Ta2W2VC5 (space group I4/mmm) was studied in PET-OMAD-S (machine-learned potential), where its bulk elastic modulus equals 312 GPa. Cs$_3$RbPd$_2$Se$_4$ (space group Cm) was studied in SevenNet-l3i5+D3(BJ) (machine-learned potential), where its bulk elastic modulus equals 28 GPa. BaAgBiSe$_3$ (space group P2$_1$/m) was studied in GGA-PBEsol, where its bulk elastic modulus equals 40 GPa. Within GGA-PBEsol, AgAu3Sn4Sb4 (space group P-43m) is found to have a bulk elastic modulus of 74 GPa. Within GGA-PBEsol, MgLa$_2$Pt$_2$Al$_3$ (space group Cm) is found to have a bulk elastic modulus of 78 GPa. TlAsTe$_2$ (space group R$\bar{3}$m) was studied in r²SCAN, where its bulk elastic modulus equals 37 GPa. HgMg$_3$Te$_4$ (space group Pmm2) was studied in r²SCAN, where its bulk elastic modulus equals 38 GPa. Within PET-OMat-S (machine-learned potential), TaNbPt$_2$Si$_2$ (space group Pmn2$_1$) is found to have a bulk elastic modulus of 216 GPa.